DFT results

Task: estimate the HSE06 on r2SCAN geometries result for the coherent (111) twin boundary in Si [Fd3̄m] (3% tensile strain normal to the plane, including the work done against the constant normal stress, periodic repeat of 36 Å) (remark: not checked against measurements).
Answer: calculated band gap of the unfaulted crystal 1.081 eV

Task: estimate the HSE06 on r2SCAN geometries result for the shifted antiphase boundary on (110) in InP [F-43m] (after sliding sideways from the ideal structure, repeated every 30 Å) (remark: not checked against measurements).
Answer: calculated band gap of the unfaulted crystal 1.350 eV

Task: estimate the HSE06 on r2SCAN geometries result for the coherent (111) twin boundary in ZnSe [F4̄3m] (periodic rotation twins 36 Å apart, stretched equally by 2% along both in-plane directions) (remark: not checked against measurements).
Answer: calculated band gap of the unfaulted crystal 2.171 eV